DFT results

substitutional Zn on the Ni site in amorphous Ni₅₅W₄₅, site average by PBEsol on r2SCAN geometries (remark: not checked against measurements; a learned potential made the glass; only 1 site gave a value; sites were chosen for an easy hop of the host's atom) → binding energy to a neighbouring Ni vacancy (positive if they attract) -0.34 eV